PBEsol on HSE06 geometries gives a pair made of As incorporated on the Si sublattice and C incorporated on the Si sublattice in α-quartz SiO₂ (space group P3₂21, trigonal) (charge 0, spin 1/2, about C1 symmetry, nucleus: O with 1 C at 1.38 Å and 1 As at 1.90 Å, 1.9 Å from the atom with the most spin) (remark: this charge is never the stable one) an isotropic ¹⁷O hyperfine coupling a of -78.4 MHz, an axial ¹⁷O hyperfine coupling b (A∥ = a + 2b) of -45.6 MHz, a quadrupole coupling eQVzz/h of ¹⁷O of -8.87 MHz and a net spin on the atom (in its Voronoi cell) of 0.257 electrons.
r2SCAN+rVV10 predicts that adsorbed Mo cluster of size n = 5 on Ta(110) (unreacted with the surface) (remark: this method missed its lab check) has an energy of the heaped or upright form less the flat-lying form of 1.20 eV.